Formula & Space group & Method & Remark & Formation energy [eV/atom] \\
\hline
Mg3Zn3TeSe5 & No. 157 & AM05 & - & -0.84 \\
ScInTa2O8 & No. 8 & DFT-PBE & doubtful: it includes the strain energy of another functional's geometry & -2.66 \\